DFT results

Calculations on an arsenic dangling bond backed by two Ga atoms and one As atom, near an Al2O3/GaAs(001) (As-terminated) interface (1.2 Å into the GaAs from interface 1, the upper As-terminated (001) face of GaAs against Al2O3, total charge 0, reaction: As• + HF → As-F + H) with HISS (remark: one path at one site in one model; the dangling bond's spin starts on another atom; the released atom ends up bonded, not free; an end point may not be fully relaxed; more than one step, with one saddle converged; not checked against measurements) yield an energy at the top of the minimum-energy path relative to the unreacted neutral dangling bond and isolated HF of 1.91 eV.